Simulation summary

cubic zirconium trialuminide (space group Pm$\bar{3}$m, No. 221), Cl interstitial defect (Cl$_\text{i}$)
functional: r2SCAN + defect scattering theory
remark: not checked against measurements
Δρ$_0$/c in the dilute limit: 16.4 μΩ cm per at.%

ferroelectric lithium niobate, Cu substitutional on Li (Cu$_\text{Li}$)
functional: r2SCAN with HSE06 band edges
remark: such peaks were too low in GaN; this method missed its lab check on levels
PL peak position for radiative electron capture by the +2 charge state: 2.01 eV

aqueous [As(C4H4O6)(OH)], trigonal pyramidal, singlet, ligand bound by 1 alcohol O and 1 carboxyl O, protonated at alcohol O and carboxyl O; ligand, in any protonation state: L-tartrate
functional: ωB97M-V/SMD//B3LYP-D4 with no outer waters
net atomic charge of arsenic from intrinsic atomic orbitals: 1.43 e
intrinsic atomic orbital charge on the L-tartrate ligand: -0.98 e
hydroxide ligand IAO charge: -0.45 e
most positive IAO partial charge among the hydrogen atoms: 0.435 e

oxygen interstitial at the 40.5° asymmetric Σ23 grain boundary (5 $\bar{1}$4 3)/($\bar{5}$ $\bar{1}$3 6) in body-centered cubic molybdenum, 86 sites prescreened with a machine-learned potential, this one at rank 36 from the most stable, 0.66 solute atoms per square nanometre
functional: PBEsol + Landauer transport
remark: the same calculation in r2SCAN missed its lab check on pure metals' clean boundaries
solute contribution to the specific grain boundary resistance: 0.066 fΩ m²
resistance-area product: 0.957 fΩ m²
average electron reflection coefficient, incident from the (5 $\bar{1}$4 3) grain: 54.9 %
average electron reflection coefficient, incident from the ($\bar{5}$ $\bar{1}$3 6) grain: 54.3 %
conductance per area from the Landauer formula: 0.5703 ×10¹⁵ S/m²

polar Pca2₁ phase of HfO$_2$ with 6.25 cat.% Te, fully relaxed Hf$_{30}$Te$_2$O$_{64}$ supercell, one special quasi-random structure
functional: LDA
one third of the trace of the static dielectric tensor at fixed strain: 22.6
clamped static relative permittivity along a (long axis): 20.9
clamped static relative permittivity along b: 24.9
ε$_{33}$^S (static, polar axis c): 21.9

Ru atom inserted into amorphous Ta$_2$O$_5$, q = +2, E$_F$ = E$_g$/2 above the VBM, average of the lowest-energy sites of all cells
functional: r2SCAN
remark: not checked against measurements; a learned potential made the glass
formation energy with μ_Ru = E(bulk Ru): 1.13 eV
E$_{sol}$ (ref. free Ru atom): -5.15 eV

Pb(H$_2$O)$_6$²⁺ (aq), distorted pentagonal pyramidal, singlet
functional: ωB97M-V/SMD//B3LYP-D4 with no outer waters
net atomic charge of lead from intrinsic atomic orbitals: 1.35 e
average intrinsic atomic orbital (IAO) charge per coordinated water molecule: 0.11 e
most positive IAO partial charge among the hydrogen atoms: 0.430 e

gas-phase dissociation SiHMe(OEt)2⁺ → SiH(OEt)2⁺ + CH3
functional: ωB97M-V//ωB97X-D3(BJ)
remark: not checked against measurements
energy of dissociation at 0 K: 0.76 eV

low-density amorphous structure of InGaZnO$_4$ at 5.53 grams per cubic centimetre, O atom (bonded to 4 In at 2.16 to 2.21 Å), defect-free, melt-quenched sample 4
functional: r2SCAN
remark: such values missed their lab check; a learned potential made the glass
C_Q(¹⁷O): 2.46 MHz
electric field gradient asymmetry parameter: 0.05

amorphous SiO2 with 2.1 OSiMe3 and 2.1 OH per nm², surface Si atom (bonded to O and 2 C, and to F of the adsorbate; 1.3 Å below the adsorbate-free surface's top heavy atom) beside reacted MoF6 (split into CH3F5Mo (with CH3 from the slab, with no bond to the surface) and F (on Si)), surface concentration Γ = 0.69 nm⁻²
functional: r2SCAN+rVV10
remark: one small patch, and a learned potential made the glass; the surface is metastable, as it has a lower form; other products may be lower
d(Si–O): 1.62 Å
d(Si–C): 1.84 Å
interatomic distance of the Si-F bond (substrate to adsorbate): 1.63 Å

zinc-blende aluminum arsenide (space group F$\bar{4}$3m, No. 216), C substitutional on Al (C$_\text{Al}$), neutral charge state, 1 unpaired electron, defect concentration 1 × 10²⁰ cm⁻³
functional: PBEsol (partly with r2SCAN force constants) + T-matrix and Boltzmann transport
remark: the same calculation in r2SCAN missed its lab check; leaves out scattering by the defect's spin or reorientation; the change in the bonds probably reaches beyond the atoms calculated; from a small supercell, whose images affect the defect strongly
phononic thermal conductivity k$_{ph}$ at 200 K: 66.8 W/(m·K)
phononic thermal conductivity k$_{ph}$ at 400 K: 34.7 W/(m·K)
phononic thermal conductivity k$_{ph}$ at 600 K: 22.8 W/(m·K)

Si(110):H (1 H per top Si), etch step (*Si)(*SiH)2SiH + HBr(g) → (*SiH)2SiHBr + *SiH (HBr breaking the Si-Si back bond), computational cell spanning 1.25 nm² in the surface plane
functional: RPBE//r2SCAN+rVV10
remark: r2SCAN+rVV10 missed its lab check on barriers
activation energy from the adsorbed state: 2.44 eV
E(TS) − E(separated reactants): 2.49 eV
E$_a$,rev: 2.47 eV
overall activation energy (maximum energy increase from any state to any subsequent state): 2.49 eV

ZnF⁻ + NH$_2$ channel of dissociative attachment to ZnF(NH$_2$) in the gas phase
functional: ωB97M-V//ωB97X-D3(BJ)
remark: not checked against measurements
E$_{th}$ (thermochemical, 0 K): 1.56 eV

pristine Cu(111), reaction Ru(dmbd)(CO)3 → Ru(dmbd)(CO)2* + CO* (Ru(dmbd)(CO)3 = tricarbonyl(2,3-dimethylbutadiene)ruthenium) at a full inhibitor layer of acetic acid (bound by AcOH → C2H3O2* + ½ H2; 6.7 per nm²), less one molecule per cell,, lateral cell area 1.48 nm², under 10 Pa of gas
functional: transition-state theory on rev-vdW-DF2//r2SCAN+rVV10
remark: not checked against measurements; a higher saddle may lie on the way; a surface atom is drawn up, over an unknown barrier; an unconfirmed saddle; with estimated vibrations
log10 of the forward rate constant from the adsorbed state (s⁻¹) at 250 °C: -12.3

the gas-phase dissociative ionization e⁻ + MnO3 → MnO2⁺ + O + 2 e⁻
functional: B2GP-PLYP-D3(BJ)//ωB97X-D3(BJ)
remark: not checked against measurements; the double hybrid and the other functionals disagree; a ground state's spin is unsure; spin-contaminated; an electronic state is unsure
E$_{th}$ (thermochemical, 0 K): 18.13 eV

reaction Me-amd* → CH3NC(CH3)NCH2* + H* on Al-terminated RuAl(100), Me-amd: N,N'-dimethylacetamidinate
functional: RPBE//rev-vdW-DF2
remark: not checked against measurements
ΔE$_{rxn}$ (species adsorbed separately): 0.48 eV